{"formula": "potassium zirconium tantalum nitride K2ZrTaN6", "sg": "Fm-3m", "xc": "LDA", "volume [Å³ per atom]": 14.4}
{"formula": "rutile-type WO2", "case": "at 3 GPa", "xc": "SCAN", "density of states within about 0.2 eV of the Fermi level [states/eV per atom]": 0.275}
{"formula": "SrMnSO6", "sg": "P312", "xc": "r2SCAN", "elastic constant C33 [GPa]": 170.8, "elastic constant C44 [GPa]": 50.62, "largest spin moment on one atom [μB]": 2.594, "Poisson's ratio (Hill average)": 0.286, "longitudinal speed of sound in a polycrystal [km/s]": 7.164, "transverse speed of sound in a polycrystal [km/s]": 3.919}
{"formula": "Ni-Sn compound Ni3Sn4", "sg": "C2/m", "xc": "N12", "density of states within about 0.2 eV of the Fermi level [states/eV per atom]": 0.395}
{"formula": "Mg6S2Se3Te", "sg": "Pm", "xc": "r2SCAN", "mean electron effective mass [electron masses]": 0.26}
{"formula": "RuCoCu2Al6", "sg": "P3m1", "xc": "r2SCAN", "volume [Å³ per atom]": 14.5}
{"formula": "NaCl3", "sg": "R-3m", "case": "-1% uniaxial strain along [1-100]", "xc": "HSE06", "calculated band gap [eV]": 3.65}
{"formula": "sodium zinc antimonide Na4ZnSb2", "sg": "R-3m", "xc": "HSE12", "calculated band gap [eV]": 1.51}
{"formula": "Rh-Co compound RhCo4", "sg": "I4/m", "xc": "BEEF-vdW", "net magnetic moment [μB per atom]": 1.52}
{"formula": "Nb2RhCu3Al2", "sg": "P3m1", "xc": "PET-OMat-S (machine-learned potential)", "formation energy [eV per atom]": -0.23}
{"formula": "TiPtGe2", "sg": "Pmc21", "case": "+1.5% uniaxial strain along [010]", "xc": "PBEsol", "density of states within about 0.2 eV of the Fermi level [states/eV per atom]": 0.604, "energy relative to the unstrained cell [meV/atom]": 1.369, "uniaxial stress, positive in tension [GPa]": 1.601}
{"formula": "C18H8B2N4O4", "sg": "P-1", "xc": "HSE06+D3(BJ)", "calculated smallest direct gap [eV]": 1.439}